Computed values

r2SCAN gives Co diffusion along the Σ19 (331)[1-10] symmetric tilt grain boundary in fcc Cu (remark: this method missed its lab check) an activation enthalpy of diffusion in the [1-10] direction, including any defect formation enthalpy of 1.21 eV, an activation enthalpy of diffusion in the [11-6] direction, including any defect formation enthalpy of 1.31 eV, an activation energy in the easiest direction minus the bulk value of -0.78 eV and a ΔQ + E_seg for the direction of lowest activation energy, with ΔQ = Qgb − Q_bulk of -0.79 eV.

rev-vdW-DF2 gives the reaction SiN(CH3)2* → N(CH3)2* + Si* on Ru/Si-terminated CsCl-type RuSi(110) precovered with 6.2 C per nm² (slab area 0.97 × 10⁻¹⁴ cm² per cell) (remark: this method missed its lab check on clean surfaces' barriers; the surface itself rearranges; the layer rearranges into a higher form than its reference, and a lower one may exist; an adsorbed state may be short-lived; the saddle has no imaginary mode on a rigid slab; may include a further rebuilding of the surface; the barrier may be too low, as DFT didn't follow the whole path; the saddle is mainly another motion than the bond's breaking) an activation barrier relative to the adsorbed reactant of 0.79 eV.

r2SCAN gives V_Ga near the interface of Si3N4 on the polar faces of Al0.25Ga0.75N (in the Al0.25Ga0.75N layer, 3.2 Å from its metal-polar (0001) boundary with Si3N4 (interface 1)) (remark: one site in one model; shallow levels aren't counted; the defect moves or rebonds away from this site) an equilibrium trap charge state with the Fermi level at Ev of Al0.25Ga0.75N of 3 e and a lowest-energy charge state with the Fermi level at the Al0.25Ga0.75N CBM of -3 e.

r2SCAN+rVV10 predicts that a single Si adatom on Au(100) (remark: this method missed its lab check on barriers) has a surface migration energy by the hopping mechanism, easiest direction of 1.063 eV.

PBEsol gives the band of the bend of OH bonded to Si (mixed with the Si-O stretch of OH bonded to Si; one mode per cell) at the reacting site after the step H2O(g) → OH* + H* (at the two atoms of one dimer (bare Si and bare Ge)) on bare silicon (001) surface with a 2×1 reconstruction (computational cell 2.4 nm² in area) (remark: not checked against measurements; the product may have lower forms; rough, from few k-points) an infrared band strength per cell, summed over the two in-plane axes of 210 km/mol.

DD-PBE0 on r2SCAN geometries gives an Ir atom dissolved interstitially in amorphous Ta2O5 (Fermi level in the centre of the gap) (remark: not checked against measurements; a learned potential made the glass) a stable charge state q of 3 e.

HSE06 predicts that a Na substitutional on Bi in rhombohedral dibismuth triselenide (remark: a charge may not be stable; a further charge may be stable; this method missed its lab check) has a most positive stable charge of 2 e and a minimum stable charge q_min of -2 e.

HSE06 ΔSCF gives an O atom (bonded to 4 Hf at 2.08 to 2.25 Å; 2.6 Å from the defect's centre; 5.1 Å into the monoclinic HfO2 from the interface) at an O vacancy (charge -2; 5.9 Å into the monoclinic HfO2 from the interface) in a stack of monoclinic-phase (001) HfO2 on top of a-SiO2 (remark: atoms' shifts narrowly missed their lab check; one small model of the interface) an O 1s XPS chemical shift from the mean line inside the monoclinic HfO2 layer of the defect-free stack of -0.14 eV.

r2SCAN gives an O atom (bonded to 2 In and 1 Ga; 3.35 Å from the defect) at an O vacancy holding one H (charge -1; as H on metal; the missing O was bonded to 3 Ga; nearest metals Ga at 1.6 Å, Ga at 1.7 Å, Ga at 2.1 Å, Ga at 3.4 Å and Ga at 3.5 Å) in In-Ga-Zn oxide (amorphous, 1:4:1 metal atomic ratio) (remark: not checked against measurements; a learned potential made the glass; metals trap two of the electrons, and in HSE06 such forms are almost never as stable as charge +1; without the cell's charged background, about 0.2 eV higher per unit of positive charge; with the core hole its sign may differ) an initial-state chemical shift of the O 1s binding energy from its mean in the defect-free film of -0.47 eV and an O 1s binding energy shift without final-state effects, relative to the same atom in the absence of the defect of -0.38 eV.

DD-r2SCAN gives an Os substitutional on Al in wurtzite aluminium nitride (spin-polarized, total moment 3 μB at charge state -2 and 2 μB at charge state -3) (remark: such values missed their lab check) an optical ionization energy (vertical) for electron detrapping from charge -3 of 1.75 eV and a vertical photoluminescence energy for hole capture at charge -3 of 4.90 eV.

LDA gives cation-codoped polar orthorhombic Hf0.5Zr0.5O2 containing Sc (12.5% of cation sites) and W (6.25% of cation sites) (zero stress, single Hf13Zr13Sc4W2O64 SQS, single domain, axis 1 ∥ long axis, axis 3 ∥ P (fluorite reference)) (remark: not checked against measurements) a piezoelectric charge constant d33 of -3.1 pm/V, a piezoelectric charge constant d31 of -2.8 pm/V, a piezoelectric charge constant d32 of -2.4 pm/V, a piezoelectric charge constant d15 of -3.3 pm/V, a piezoelectric charge constant d24 of 8.2 pm/V and a d33,f of a substrate-clamped film along the c axis of -4.77 pm/V.

ωB97M-V//ωB97X-D3(BJ) predicts that the gas-phase dissociation SePhCl → SePh + Cl (remark: not checked against measurements) has a 0 K bond dissociation energy of 2.48 eV.